First-principles data

tetragonal Nb4V12BeSiB8 (P4/mcc)
functional: DFT (r2SCAN)
bulk modulus B0: 234 GPa

triclinic CrMo5Te8 (P1)
functional: r2SCAN+rVV10
largest site-resolved magnetic moment: 2.76 μ_B
magnetisation μ0M: 0.07 T
absolute value of the spin polarization at EF: 31 %
energetic preference for ferromagnetism over the lowest-lying alternative ordering: 7 meV per magnetic atom

tetragonal CoTe (cobalt(II) telluride) (P4/nmm)
functional: r2SCAN+rVV10
ΔHf: 0.01 eV/atom
observed: CoTe (NiAs type, P63/mmc): formation enthalpy -37.6 kJ/mol (298 K)

cubic SrCa3Fe4Sn12 (Pm-3n)
functional: DFT (r2SCAN)
cell volume per atom: 23.4 Å3/atom

orthorhombic NdMnAsTe (Pmmn)
functional: r2SCAN+rVV10
bulk modulus B0: 62 GPa

monoclinic BiFeO3 (bismuth ferrite) (Cc)
functional: r2SCAN+rVV10
ΔHf: -1.45 eV/atom

ZrMo2O5 (C2)
functional: DFT (r2SCAN)
ΔHf: -2.45 eV/atom

Tl2Sb4S (R-3m)
functional: r2SCAN+rVV10
D_calc: 7.22 g/cc
energy above the convex hull of competing phases: 17 meV per atom
cohesive energy: 2.87 eV/atom
D(EF): 0.06 per eV per atom

tetragonal Fe4Ir (I4/m), (1 0 1) surface
functional: DFT (r2SCAN)
surface formation energy: 2.64 J m-2

rhombohedral Cu2HfO4 (R-3m)
functional: DFT (r2SCAN)
calculated VBM–CBM gap: 0.00 eV

monoclinic MnCoSi2 (P2_1), double counting: fixed, bands: pbesol, kelvin: 600
functional: PBEsol+DMFT at 600 K with a fixed double counting
magnetic-ion share of the DMFT DOS at the gap edge where that share is smaller (0 if gapless or if a wide band sets the gap): 0.00 %

Ca3Ni4B4N3 (I4/mmm)
functional: DFT (r2SCAN)
cell volume per atom: 11.1 Å3/atom

rhombohedral ZnSiO3 (zinc metasilicate) (R3c)
functional: hybrid DFT (HSE06)
calculated smallest valence-to-conduction band separation at the same k-point: 5.83 eV

orthorhombic Ba2Sb2Te5 (P2_12_12_1)
functional: HSEsol
cell volume per atom: 35.4 Å3/atom

triclinic PbFe2O4 (P1), start: r²SCAN
functional: G0W0@r2SCAN
r2SCAN+G0W0 band gap: 3.69 eV
spin-conserving Eg^dir (G0W0/r²SCAN): 3.69 eV
spin splitting of the conduction band edge (r2SCAN+G0W0): 0.07 eV
spin splitting ΔE_VBM (G₀W₀/r²SCAN): 0.00 eV

orthorhombic Ca3Lu2CrFe4C10 (Amm2)
functional: DFT (r2SCAN)
D_calc: 5.76 g/cc
energy above the convex hull of competing phases: 97 meV per atom
cohesive energy: 5.80 eV/atom
D(EF): 0.26 per eV per atom

SbAsTe2Se (Pnma)
functional: DFT (r2SCAN)
r2SCAN electronic dielectric constant: 22.27

orthorhombic TlPb2BiO4 (Pmn2_1)
functional: r2SCAN+rVV10
cell volume per atom: 19.5 Å3/atom

orthorhombic Fe2RuO6 (Pbcn)
functional: r2SCAN+U
D_calc: 5.54 g/cc
energy above the convex hull of competing phases: 24 meV per atom
D(EF): 0.21 per eV per atom

triclinic Fe3TaSe5 (P-1)
functional: r2SCAN+rVV10
cell volume per atom: 21.4 Å3/atom

tetragonal In2WN4 (I-4)
functional: DFT (r2SCAN)
cell volume per atom: 16.5 Å3/atom

SrMnGeO5 (P43)
functional: r2SCAN+U
ΔHf: -2.35 eV/atom

Hf2Ta2HgSi (F222)
functional: DFT (r2SCAN)
shear modulus G: 101 GPa
Young's modulus: 253 GPa

triclinic Y2Zr2O7 (yttrium zirconate) (P1)
functional: DFT (r2SCAN)
shear modulus G: 68 GPa
Young's modulus: 178 GPa